Calculated properties

* amorphous InGaZnO4, In atom (bonded to 5 O; 2.41 Å from the defect) at an O vacancy holding two H (charge +2; as one H on metal and a hydroxyl; the missing O was bonded to 2 Ga and 1 Zn; nearest metals Ga at 2.0 Å, Zn at 2.1 Å, Ga at 2.5 Å, Ga at 3.1 Å and In at 3.4 Å): DFT-r2SCAN (remark: such values missed their lab check, which had only other elements; a learned potential made the glass) ¹¹⁵In C_Q 192 MHz, electric-field-gradient (EFG) asymmetry η 0.82